## Ag₃Cl₅ (C2/m)
PET-OMat-S (machine-learned potential) results
remark: doubtful: it relaxed to a cell whose proportions differ from the given one's by over 8%
E_f: -0.59 eV/atom